Simulation summary

A surface Hf atom (bonded to 6 O, and to O of the adsorbate; 1.4 Å below the adsorbate-free surface's top heavy atom; one of 2 alike) beside reacted CF3COOH (split into C2F3O2 (on Hf) and H (on O)) on pristine monoclinic HfO2(-111) (coverage = 0.76/nm2) was studied in r2SCAN on r2SCAN+rVV10 geometries (remark: other products may be lower), where its initial-state Bader charge of Hf (no core hole) equals 2.65 e, its Bader atomic charge q(Hf) in the core-hole final state, hole charge counted equals 2.80 e and its range of initial-state Hf 4f7/2 core-level shifts among like atoms (max − min) equals 0.16 eV.